We ran r²SCAN+rVV10 on ZnGeN2(010) (Pna21) grown on HfO2(110) (Fm-3m) and found that its W_sep is 1.78 J/m2, its minimum distance across the interface d_min is 1.73 Å and its interface dipole potential step ΔV is 1.92 eV. When BN(110) (F-43m) grown on Cu(110) (Fm-3m) is calculated with r²SCAN+rVV10 (remark: an idealized interface; this method failed its lab check), the clamped-ion inverse interface capacitance is -1.8 m²/F and the ΔEOT (frozen ions) is -0.6 Å. We ran r²SCAN+rVV10 on 4H SiC(10-10) on I4/m CsAgO(100) and found that its W_sep is 1.73 J/m2, its minimum distance across the interface d_min is 1.63 Å and its interface dipole potential step ΔV is 2.84 eV. When the AlGaSb2(001)/Tm interface is calculated with r²SCAN with HSE06 band edges (remark: this method failed a lab check: a barrier's change between two contacts on one III–V crystal; this method failed a lab check: a barrier's change between two nitrides or other such compounds on Si or Ge; 4f levels left out), the ΦBn is 0.04 eV and the ΦBp is 0.80 eV.